DFT results

Ba₄BiTe₂Br (I4/mmm, tetragonal) was studied in r2SCAN shifted to the HSE06 gap with spin–orbit coupling, where its index of refraction at 589 nm for light polarized perpendicular to the c-axis equals 2.77 and its refractive index nc at 589 nm equals 2.67. Within r2SCAN+rVV10 shifted to the HSE06 gap, C₁₁H₁₃N₅O₅ (P1, triclinic) is found to have an index of refraction at 50° to the a-axis for a wavelength of 589 nm of 1.54, an index of refraction at 589 nm for light polarized 15° from the c-axis of 1.90 and a real part of the refractive index at 589 nm with the electric field 42° off the b axis of 1.96. ZnTa2O6 (Imm2) was studied in r2SCAN shifted to the HSE06 gap, where its na(589 nm) equals 2.25, its index of refraction along b at a wavelength of 589 nm equals 2.23 and its refractive index nc at 589 nm equals 2.14. Pb₂OsO₅(OH) (Cm, monoclinic) was studied in r2SCAN shifted to the HSE06 gap, where its refractive index nearly perpendicular to (100) at a wavelength of 589 nm equals 1.51, its index of refraction along b at a wavelength of 589 nm equals 2.29 and its index of refraction at 589 nm for light polarized 6° from the c-axis equals 2.44. Within r2SCAN shifted to the HSE06 gap, AgGaAl₄S₈ (P4̄2m, tetragonal) is found to have an index of refraction at 589 nm for light polarized perpendicular to the c-axis of 2.26 and a refractive index nc at 589 nm of 2.31. Within r2SCAN+rVV10 shifted to the HSE06 gap, C13H10ClN3O3 (P-1) is found to have a real part of the refractive index at 589 nm with the electric field 46° off the b axis of 1.64, an index of refraction at 589 nm for light polarized 20° from the c-axis of 2.00 and an index of refraction at 20° to the a-axis for a wavelength of 589 nm of 2.03. C₇H₆Br₂N₄Zn (P2₁/c, monoclinic) was studied in r2SCAN+rVV10 shifted to the HSE06 gap, where its index of refraction along b at a wavelength of 589 nm equals 1.74, its index of refraction at 28° to the a-axis for a wavelength of 589 nm equals 1.83 and its index of refraction at 589 nm for light polarized 16° from the c-axis equals 1.91. Cs₃Tb₂Br₉ (R3̄c, rhombohedral) was studied in r2SCAN+rVV10 shifted to the HSE06 gap, where its index of refraction at 589 nm for light polarized perpendicular to the c-axis equals 1.86 and its refractive index nc at 589 nm equals 1.83.